r2SCAN+rVV10 run on amorphous HfO2 with 6.7 OH per nm², carrying the product of O-H* + RuO4 → O-RuO3(OH)*, reaction RuO3(OH)* + H2 → (RuO3(OH)·H2)* (with its H-H bond parted), 1.19 nm² cell (remark: one patch of a glass that a learned potential made) finished: length of the new H-O bond in the product (shorter of two) = 0.97 Å, length of the new H-O bond in the product (longer of two) = 0.99 Å
r2SCAN+rVV10 run on methylated amorphous SiO2 (a model of SiOCH), with 2.8 Si-CH3 and 1.4 OH per nm², reaction C6H15Si* + H2 → C6H16Si + H* at a full inhibitor layer of butyl(dimethylamino)dimethylsilane (bound by SiMe2(nBu)(NMe2) + H* → SiC6H15* + C2H7N; 0.7 per nm²), 1.45 nm² cell (remark: one patch of a glass that a learned potential made; the slab may have a lower form) finished: newly formed H-O bond length in the product = 0.96 Å
r2SCAN+rVV10 run on amorphous Al2O3 with 7.2 OH/nm², reaction C3H9Si* + H2O → C3H10OSi + H* at a full inhibitor layer of (dimethylamino)trimethylsilane (bound by SiMe3(NMe2) + H* → SiC3H9* + C2H7N; 2.7 per nm²), 1.11 nm² cell (remark: one patch of a glass that a learned potential made; the slab has a lower form) finished: length of the new H-O bond in the product (shorter of two) = 0.96 Å, length of the new H-O bond in the product (longer of two) = 0.98 Å